* third transition state in the aqueous cleavage of the Si-C bond of SiF3-C≡CH (a cluster model of a low-k film, as made or after a plasma) by OH⁻, 3 further explicit waters, etchant at 1 mol/L, associative path; at this point: 2 H transfers: ωB97M-V/SMD//B3LYP-D4 intrinsic atomic orbital charge on the central Si 2.09 e, intrinsic atomic orbital charge on the leaving C -0.54 e